Calculated properties

[r2SCAN-D4//ωB97X-D3(BJ)] gaseous MnCp(CO)(NCMe)⁺, sextet, cation of: (acetonitrile)(carbonyl)(cyclopentadienyl)manganese (remark: a ground state's spin is unsure): relative electronic energy of the quartet state (sextet = 0) = -0.21 eV